Calculated properties

We ran r²SCAN+rVV10 on a Ti atom (bonded to 4 N, and to 2 Si of the surface) of intact adsorbed Ti(NMe2)4 on bare (100)-oriented silicon surface with asymmetric dimers in a primitive (2×2) pattern (coverage 0.85 × 10¹⁴ cm⁻²) (remark: partly dissociated, with a bond stretched by over 18%) and found that its minimum Ti–N bond length is 1.93 Å, its largest bond length d(Ti–N) is 2.27 Å, its min. Ti-Si bond length (to surface) is 2.99 Å, its d<sub>max</sub>(Ti–Si) to the surface is 3.03 Å and its height above the topmost non-hydrogen atom of the adsorbate-free surface is 2.0 Å. When a shorted capacitor of wurtzite AlN (0001) between Si-ended NiSi2(111) electrodes (8 cation planes thick, fluorite-type NiSi2 strained to fit the film, abrupt single-domain model) is calculated with LDA on r²SCAN+rVV10 geometries (remark: the same calculation in HSE06 missed its lab check; the electrode is strained by up to 5.8%; an electrode reconstructed), the Φ<sub>n</sub> (P pointing away from the interface) is 1.54 eV, the electron Schottky barrier height with polarization pointing toward the interface is 2.42 eV, the Schottky barrier for holes Φ<sub>Bp</sub> (P away from the contact) is 2.81 eV and the p-type Schottky barrier with polarisation pointing towards the interface is 1.93 eV.